At the r²SCAN level, the aluminum-calcium pair (Al(Hf)–Ca(Hf)) in monoclinic hafnium oxide [No. 14] (remark: the host may rearrange around Al_Hf–Ca_Hf(0); the host may rearrange around Al_Hf–Ca_Hf(-1)) shows an acceptor ionization energy (0/-) of 0.05 eV.

At the r2SCAN+rVV10 level, a self-trapped hole in Li(NH₃)BH₄ (lithium borohydride monoammoniate) [No. 62] shows a polaron self-trapping energy of 1.60 eV, a level position above the VBM of 3.52 eV and a lattice deformation energy of 1.92 eV.

According to r2SCAN+rVV10, EuYbH₂I₂ [No. 99] has an E_exf of 16.8 meV Å⁻², an exfoliation energy of 46 meV/atom and a ΔV_vac across the monolayer of 0.02 eV.

According to r²SCAN, UFeSi (001) [No. 62] (top layer U, then Si) has a surface energy per unit area of 1.99 J/m2.

At the HSE06 level, a random alloy of CuAl0.625Ga0.375Te2 [I-42d] shows a computed E_gap with SO coupling of 1.64 eV and a computed bowing parameter b of the energy gap of 0.59 eV.

At the r²SCAN level, the (01-12) surface of Y2Ir3Al [R-3m] (ending in half a plane of IrAl over Y) shows a mean in-plane tensile surface stress of 2.6 N/m.

According to r²SCAN, the (0001) face of ZnGeF₆ (zinc hexafluorogermanate) [No. 148] (top layer a half-occupied layer of Zn, then 3 F) has a vertical relaxation of surface zinc (negative towards the centre of the slab) of -2.04 Å.

According to r2SCAN with HSE06 band edges, P on S's site in KNaS [Pnma] has a number of unpaired electrons (q = +3) of 0.00, a number of unpaired electrons (q = +1) of 2, a number of unpaired electrons (q = 0) of 1 and a number of unpaired electrons (q = -1) of 0.00.

According to r²SCAN, the fluorine-vacancy pair (F(O)–V(N)) in sinoite (disilicon dinitride oxide) (remark: F_O–v_N can rearrange into a lower defect; at or just beyond a band edge in HSE06) has a (2-/3-) charge transition level above the VBM of 6.05 eV.

At the r2SCAN with HSE06 band edges level, calcium-site thulium in CaZrGeO₅ [No. 2] (growth conditions giving the lowest defect formation energy) (remark: further charges may be stable) shows a defect formation energy E^f for a mid-gap Fermi level of 0.22 eV.

At the r²SCAN level, Sr₄ZrTi₃O₁₂ (100) [No. 123] (top layer ZrTi₃O₈, then Sr₄O₄, from the bulk band edges) shows an electron affinity (EA) of 4.24 eV.

According to r²SCAN, the (110) face of ZnB₂O₄ (zinc metaborate) [No. 15] (top layer O, then B, from the bulk band edges) has an IP of 7.79 eV.

According to r2SCAN+rVV10 with HSE06 band edges, tellurium-site nitrogen in WMoTe₂Se₂ [No. 187] has a number of unpaired electrons (q = 0) of 1 and a number of unpaired electrons (q = -1) of 0.00.

At the r2SCAN with HSE06 band edges level, nitrogen-site silicon in Ba₂CaC₆O₆N₆ [No. 148] (chemical potentials set by the host's decomposition products) shows a charge-state +3 formation energy (E_F at the VB maximum) of 2.89 eV, a charge-state +2 formation energy (E_F at the VB maximum) of 3.74 eV, a charge-state +1 formation energy (E_F at the VB maximum) of 5.85 eV, a charge-state 0 formation energy (E_F at the VB maximum) of 9.04 eV and a charge-state -1 formation energy (E_F at the VB maximum) of 12.40 eV.

According to r2SCAN+rVV10 with HSE06 band edges, interstitial Li in Sn(IO3)4 [P-1] (remark: further charges may be stable) has a number of unpaired electrons (q = +1) of 0.00 and a number of unpaired electrons (q = 0) of 1.

At the r2SCAN with HSE06 band edges level, a zirconium-on-strontium antisite in Sr₄Zr₃TiO₁₂ [No. 2] (Wyckoff site 2i, x = 0.5, y = 0.98, z = 0.74) (remark: further charges may be stable) shows a (2+/+) charge transition level above the VBM of 3.79 eV and a (2+/+) charge transition level below the CBM of 0.44 eV.